Calculated properties

| Formula | Case | Functional | Remark | Adsorption energy E$_{ads}$ (negative = exothermic) [eV] |
|---|---|---|---|---|
| EtOH adsorbed on α-cristobalite SiO2(101) with 2.4 OSiMe3 and 2.4 OH per nm² | coverage 0.61 per nm², intact | CCSD(T)-corrected RPA+rSE//r2SCAN+rVV10 | not checked against measurements; one of several forms of this termination | -0.73 |